First-principles data

Calculations on ZnLa2 (Cmcm, no. 63) with PBEsol yield a Debye temperature from elastic wave velocities of 188.0 K.
Calculations on YCoH6 (R-3m) with HSE06 yield an enthalpy of formation of -0.42 eV per atom.
Calculations on MoAl4 (I4/m, no. 87) with HSEsol yield an electronic density of states near the Fermi level (within about 0.2 eV) of 0.380 states/eV per atom.
Calculations on InGa3NAs3 (Pm, no. 6) ((010)-plane biaxial strain: +3%) with r²SCAN+D3(BJ) yield a calculated band gap of 0.00 eV.
Calculations on Ga2Si2O7 (Fd-3m, no. 227) (same cell size and shape as In2Si2O7) with PBEsol yield a calculated band gap of 0.80 eV.
With PBEsol, we obtain for Sr2ZnO3 (Imm2, no. 44) a CBM effective mass of 0.39 m_e.
Calculations on Ta3Nb2Ag (P4/mmm, no. 123) with r²SCAN+SOC yield an electronic density of states near the Fermi level (within about 0.2 eV) of 0.924 states/eV per atom.
Calculations on Ti4Fe (I4/m, no. 87) ((001)-plane biaxial strain: +1.6%) with HSEsol (remark: without LO-TO splitting) yield an ω_max(Γ) of 303 cm-1.
With PBEsol, we obtain for In2GaN3 (P-3m1, no. 164) ((0001)-plane biaxial strain: -1%) an average volume per atom of 11.3 Å³/atom.
With PBEsol, we obtain for Ta3RuCN3 (Pm, no. 6) (remark: without LO-TO splitting) an ω_max(Γ) of 694 cm-1.
Calculations on MnNi3S4 (P-43m) (-1.5% biaxial strain in the (110) plane) with LAK yield an electronic density of states near the Fermi level (within about 0.2 eV) of 0.566 states/eV per atom.
Calculations on Na2MgCl4 (Cmmm, no. 65) with r2SCAN yield a mean high-frequency relative permittivity of 2.390 and a mean long-wavelength refractive index of 1.546. When Na2MgCl4 (Pbam) is measured, the refractive index is 1.6 (at 589 nm, greatest principal value).